First-principles data

a (010)-oriented YSc₂N₃ surface (C2/m) (14.8-Å-thick slab) was studied in RPBE (remark: doubtful: it includes the strain energy of another functional's geometry), where its specific surface energy equals 2.11 J m⁻².